First-principles data

We ran HSE06//r²SCAN+rVV10 on the initially bare MgO(100) surface at HBr coverage of 2.8 nm⁻² (1.41 nm² cell) (remark: a rebuilt layer, which a real surface needn't reach) and found that its highest occupied level of the slab's upper half (relative to vacuum) is -7.27 eV and its lowest unoccupied level of the slab's upper half (relative to vacuum) is -2.29 eV.
We ran r²SCAN + Boltzmann transport with a constant mean free path on La3MgBi5 [P63/mcm] (r2SCAN structure) (remark: this method missed its lab check; without dispersion, so weakly bound layers or chains may lie too far apart; a component's sign depends on the scattering that is assumed; the bands' parts of the mean Hall coefficient nearly cancel, so unequal scattering could change even its sign) and found that its ordinary weak-field Hall coefficient at 295 K (negative if electron-like) (field along a) is -2.63 ×10⁻¹⁰ m³/C, its ordinary weak-field Hall coefficient at 295 K (negative if electron-like) (field along c) is 15.1 ×10⁻¹⁰ m³/C and its ordinary weak-field Hall coefficient at 295 K (negative if electron-like) (averaged over directions) is 3.27 ×10⁻¹⁰ m³/C.
When Cr on Mo's site in free-standing monolayer 2H-MoTe2 is calculated with HSE06 hybrid DFT (remark: a hybrid suits the metal reservoir poorly; not checked against measurements), the formation energy when neutral (from bcc Cr and bcc Mo) is 0.95 eV.
We ran r2SCAN meta-GGA on a free-standing 1.14 nm thick (100) film of Rh [Fm-3m] (6 atomic layers, with 6.9 H atoms/nm² adsorbed in an ordered layer on the top face) and found that its height of H above the film's highest atom is 1.13 Å and its shortest distance from adsorbed H to Rh is 1.75 Å.
When the reaction Si-O + NH3 → Si-NH2 + H-O of one molecule with one Si-O bond in organosilica glass (SiCOH) with equimolar CH3 and Si (model composition Si22C22O33H66) (at one 1.63 Å bond picked for a low transition state, with the attacked Si bonded to 3 O and 1 C, and the leaving O to 2 Si at an angle of 140° to the bond) is calculated with r²SCAN+rVV10 (remark: the glass is a bond-switching model), the zero-point correction to the reaction energy (from the free gas and the empty glass) is 0.08 eV.
We ran r2SCAN meta-GGA on an O atom (bonded to 3 In and 1 Zn; 2.65 Å from the defect) at interstitial H (charge +1; as a hydroxyl; nearest metals Zn at 2.2 Å, In at 2.5 Å, In at 2.6 Å, Ga at 2.6 Å and In at 2.7 Å) in InGaZnO4 in the amorphous state (remark: such values missed their lab check; a learned potential made the glass) and found that its quadrupole coupling C_Q of ¹⁷O is -1.81 MHz and its field-gradient asymmetry η is 0.87.
When B_Hf in monoclinic HfO2 [P21/c] (charge -1) is calculated with r2SCAN meta-GGA (remark: such values missed their lab check, which had only other elements; the frozen core may make Hf's shifts 10 to 20% too large), the initial-state Hf 4f binding-energy shift from the perfect crystal (one atom 3.9 Å from the defect's centre) is -0.45 eV.
When the etch step (*O)2SiF(OH) + HF(g) → (*O)2SiF2 + H2O(g) (HF replacing OH) on amorphous SiO2 with 4.1 OH per nm² (at a site where one Si atom starts bonded to F at 1.59, O at 1.59, O at 1.61, O at 1.63 Å, 1.45 nm² cell) is calculated with r²SCAN+rVV10 (remark: one patch of a glass that a learned potential made; one site of one small amorphous model; the reference surface relaxed to a lower form; the surface is metastable, as it has a lower form), the length of the new Si-F bond in the product is 1.58 Å.
When a recoiling C atom in C [Fd-3m] (bonded to 4 C, 184-atom cell at 0 K) is calculated with r²SCAN molecular dynamics (remark: not checked against measurements), the mean threshold displacement energy (for any lasting damage, over 6 random directions) is 39.5 eV, the lowest threshold displacement energy (for any lasting damage, of 10 directions tried) is 26.0 eV, the mean threshold displacement energy (for a Frenkel pair, not necessarily of the struck atom, over 6 random directions) is 45.6 eV and the lowest threshold displacement energy (for a Frenkel pair, not necessarily of the struck atom, of 10 directions tried) is 31.1 eV.
We ran ωB97X-D3(BJ) on the gas-phase oxidative addition Rh(C2H4)Cp + H2O → RhH(C2H4)Cp(OH) and found that its Hirshfeld charge on the Rh in the product is 0.41 e.
When slip on (001) with slip vector [010] in TaAl3 [I4/mmm] (between atomic planes 2.13 Å apart) is calculated with r2SCAN meta-GGA (remark: not checked against measurements), the unstable stacking fault energy (relaxed only along the normal) is 2654 mJ/m², the fraction of the slip at the energy's maximum (relaxed only along the normal) is 0.5 and the greatest restoring stress (relaxed only along the normal) is 21.90 GPa.
We ran ωB97M-V//ωB97X-D3(BJ) on the gas-phase ion-pair formation e⁻ + SbO(OH) → SbO⁺ + OH⁻ + e⁻ (remark: not checked against measurements) and found that its thermochemical threshold energy at 0 K is 10.09 eV.
We ran PBEsol ΔSCF on r²SCAN geometries on an O atom (bonded to 2 Hf at 1.99 to 2.01 Å and 1 Ti at 2.36 Å; 2.0 Å from the defect's centre; 2.3 Å into the monoclinic HfO2(010) from the electrode's outer plane) at an O vacancy (4.2 Å into the monoclinic HfO2(010) from the electrode's outer plane) in a stack of TiN(001)/HfO2(010)/TiN(001) heterostructure with HfO2 in the monoclinic phase (remark: atoms' shifts narrowly missed their lab check; one small model of the interface; the stack has a lower, rebuilt form; atoms move off their sites; the shift's zero is unsure by a few tenths of an eV) and found that its core-level O 1s binding-energy shift (relative to the mean line 3 to 5.5 Å from the metal in the monoclinic HfO2(010) without the defect) is -0.28 eV, its initial-state part of the O 1s shift (relative to the mean line 3 to 5.5 Å from the metal in the monoclinic HfO2(010) without the defect) is 0.07 eV and its final-state (screening) part of the O 1s shift (relative to the mean line 3 to 5.5 Å from the metal in the monoclinic HfO2(010) without the defect) is -0.35 eV.
When one H atom captured in an O vacancy in a-InGaZnO_x (In:Ga:Zn = 5:1:3) is calculated with r2SCAN meta-GGA (remark: a learned potential made the glass; not checked against measurements; in r2SCAN it would probably ionise first at some sites), the standard deviation over sites of the lowest single-hop barrier (charge +1, H moves among the metals) is 0.77 eV and the standard deviation over sites of the lowest single-hop barrier (charge +1, from H on metal to a hydroxyl) is 0.24 eV.
When the interstitial-type Frank partial dislocation in BAs [F-43m] (Burgers vector 1/3⟨111⟩, line along ⟨110⟩, fault plane (111), core structure: 5/7 ring, with every atom fourfold, dipole array with cores 17 Å apart) is calculated with r2SCAN meta-GGA (remark: not checked against measurements; the cell has little or no gap, so it may not be converged), the shortest B-As bond (at the As core) is 1.97 Å, the longest B-As bond (at the As core) is 2.36 Å, the shortest As-As bond (at the As core) is 2.37 Å and the longest As-As bond (at the As core) is 2.56 Å.
We ran scalar-relativistic r²SCAN on an isolated neutral P–Re atom pair (lowest electronic state found, positive if the Re end is positive) and found that its dipole moment (2 Å apart) is 1.27 D.
When H_i in a-In-Ga-Zn-O (In:Ga:Zn = 1:3:6) (154-atom sample no. 2, Fermi level at the conduction band minimum, against ½H2) is calculated with r2SCAN meta-GGA (remark: a learned potential made the glass; not checked against measurements), the formation energy at the most stable site (charge +1) is -1.08 eV, the formation energy at the most stable site (charge -1, counting only the hydride at -1) is 0.63 eV and the formation energy at the most stable site (charge -1, as a hydroxyl beside two trapped electrons) is 0.19 eV.
When gaseous SiCl3N(C(CH3)(NCH3))(CH3) is calculated with PBE0-D3(BJ), the C-H distance is 1.09 Å, the shortest C-N distance is 1.290 Å, the longest C-N distance is 1.44 Å, the C-C distance is 1.48 Å, the Si-N distance is 1.79 Å and the shortest Si-Cl distance is 2.070 Å.
When interstitial H in amorphous In-Ga-Zn oxide (In:Ga:Zn = 2:1:3) (charge -1, with H bonded to Ga at 1.61 Å, In at 2.07 Å, and 2.63 Å from the nearest O) is calculated with r2SCAN meta-GGA (remark: a learned potential made the glass; this method's wavenumbers just missed their lab check), the highest harmonic wavenumber of H is 1702 cm-1 and the Bader charge of H is -0.42 e.
When the gas-phase reaction LaCp2(NMe2) → LaCp2 + NMe2 is calculated with CCSD(T)//PBE0-D3(BJ) (remark: not checked against measurements; a large T1 diagnostic), the bond dissociation enthalpy at 298 K is 346.8 kJ/mol.
When gaseous Pt(OH)2 (name: dihydroxoplatinum) is calculated with ωB97X-D3(BJ) (remark: a ground state's spin is unsure), the Pt-O distance (center to ligand) is 1.867 Å and the O-Pt-O angle is 180 degrees.
When the reaction Mo((CH3)3CN)2(N(CH3)2)2(g) + 6 O2(g) → Mo(s) + 12 CO(g) + 15 H2(g) + 2 N2(g) is calculated with rev-vdW-DF2 (remark: this method missed its lab check, putting depositions too far uphill), the electronic reaction energy is -3.23 eV, the reaction free energy with each gas at 1 bar (200 °C) is -21.21 eV, the reaction free energy with each gas at 1 bar (300 °C) is -24.21 eV and the reaction free energy with each gas at 1 bar (400 °C) is -27.23 eV.
When a C atom (in C8H10O2Ru; bonded to 3 C and Ru; one of 2 alike) of the adsorbed product of the step Ru(dmbd)(CO)3 → Ru(dmbd)(CO)2* + CO* (dmbd = 2,3-dimethylbutadiene) on clean TiN(100) surface (coverage 0.86 per nm²) is calculated with r²SCAN on r²SCAN+rVV10 geometries (remark: the product may have lower forms; a charge-transfer final state, so the main line may lie higher), the Bader charge of C (with the core hole, counting its charge) is -1.21 e and the adsorbate's gain of Bader electrons with the core hole (which overstates the charge transfer) is 0.67.
When a surface Ti atom (bonded to 6 O, and to F of the adsorbate; 1.5 Å below the adsorbate-free surface's top heavy atom) beside reacted F2 (split into 2 × F (on Ti)) on bare anatase TiO2(101) (coverage 0.86 per nm²) is calculated with r²SCAN ΔSCF on r²SCAN+rVV10 geometries (remark: its lab check passed, but had no case like this; its calibration, in a metal, may not carry over; other products may be lower; less sure for a transition metal in a compound), the core-level Ti 2p3/2 binding energy (from the vacuum level of the adsorbate-free surface, calibrated to one measured line) is 463.68 eV.